Calculated properties

Q: What does transition-state theory on HSE06-D3(BJ)//r2SCAN+rVV10 give for the reaction SnCl4 → SnCl3* + Cl* on Si(100)-2×1:H, with a single H on every dimer atom (10 Pa gas pressure, 1.18 nm² cell) (remark: r2SCAN+rVV10 missed its lab check on sticking probabilities; with estimated vibrations)?
A: The common logarithm of the forward reaction rate coefficient (per second, from the adsorbed state) at 250 °C is -4.9.

Task: estimate the one-shot HSE06 on r2SCAN+rVV10 orbitals and geometries result for a free-standing (111) film of 8 cation layers cut from polar orthorhombic (Pca21) Hf0.5Zr0.5O2 (polar axis c, Hf and Zr in alternate planes, bare) (remark: not checked against measurements; the k-mesh can miss a band edge).
Answer: electron affinity of the P+ face measured from the bulk E_C 0.72 eV and E_ea relative to the bulk conduction-band edge (negatively polarised face) 3.83 eV